r²SCAN+U predicts that ε-FeO(OH) (space group Pmn21, orthorhombic) has a root-mean-square displacement of Fe along one axis at 298 K of 0.064 Å, a root-mean-square displacement of O along one axis at 298 K of 0.072 Å and a root-mean-square displacement of H along one axis at 298 K of 0.128 Å.

DFT-r2SCAN predicts that LaCrS3 (space group Pnma, orthorhombic) has a root-mean-square displacement of La along one axis at 298 K of 0.079 Å, a root-mean-square displacement of Cr along one axis at 298 K of 0.074 Å and a root-mean-square displacement of S along one axis at 298 K of 0.079 Å.

r²SCAN+U gives Tl3Co(NO2)6 (space group Fm-3, cubic) a root-mean-square displacement of Tl along one axis at 298 K of 0.195 Å, a root-mean-square displacement of Co along one axis at 298 K of 0.108 Å, a root-mean-square displacement of N along one axis at 298 K of 0.132 Å and a root-mean-square displacement of O along one axis at 298 K of 0.172 Å.

r²SCAN+rVV10 predicts that Rb2CuBr3 (space group Pnma, orthorhombic) has a root-mean-square displacement of Rb along one axis at 298 K of 0.158 Å, a root-mean-square displacement of Cu along one axis at 298 K of 0.176 Å and a root-mean-square displacement of Br along one axis at 298 K of 0.150 Å.

DFT-r2SCAN predicts that Pb2Ge(SeO3)4 (space group P21/c, monoclinic) has a root-mean-square displacement of Pb along one axis at 298 K of 0.107 Å, a root-mean-square displacement of Ge along one axis at 298 K of 0.080 Å, a root-mean-square displacement of Se along one axis at 298 K of 0.091 Å and a root-mean-square displacement of O along one axis at 298 K of 0.111 Å.

DFT-r2SCAN predicts that BaCa2MgSi2O8 (space group P-3, trigonal) has a root-mean-square displacement of Ba along one axis at 298 K of 0.089 Å, a root-mean-square displacement of Ca along one axis at 298 K of 0.086 Å, a root-mean-square displacement of Mg along one axis at 298 K of 0.071 Å, a root-mean-square displacement of Si along one axis at 298 K of 0.063 Å and a root-mean-square displacement of O along one axis at 298 K of 0.092 Å.

r²SCAN+rVV10 predicts that KFeSe2 (space group C2/c, monoclinic) has a root-mean-square displacement of K along one axis at 298 K of 0.165 Å, a root-mean-square displacement of Fe along one axis at 298 K of 0.122 Å and a root-mean-square displacement of Se along one axis at 298 K of 0.139 Å.

DFT-r2SCAN gives URuGa (space group P-62m, hexagonal) a root-mean-square displacement of U along one axis at 298 K of 0.085 Å, a root-mean-square displacement of Ru along one axis at 298 K of 0.113 Å and a root-mean-square displacement of Ga along one axis at 298 K of 0.089 Å.